formula; symmetry; method; remark; result
SnSe3; P2_1/m; r²SCAN+SOC; The undoped crystal's own electrons and holes change the coefficient by 10 μV/K or more up to 10²⁰ per cm³ at 300 K, up to 10²⁰ at 600 K and up to 10²¹ at 900 K, and the second set's often at heavier doping and lower temperature too. Those values hang on the overlap, and on giving electrons and holes the same relaxation time. r2SCAN can close a real gap. HSE06 gives these bands no gap; "intrinsic Seebeck coefficient along the least conductive principal axis at 300 K 9 uV/K; intrinsic Seebeck coefficient along the least conductive principal axis at 600 K -7 uV/K"
Sc2O2Se; P6_3/mmc; r²SCAN+SOC; -; "a-axis Seebeck coefficient α_a (undoped, T = 600 K) 260 uV/K; Seebeck coefficient S_c of the undoped material at 600 K -828 uV/K"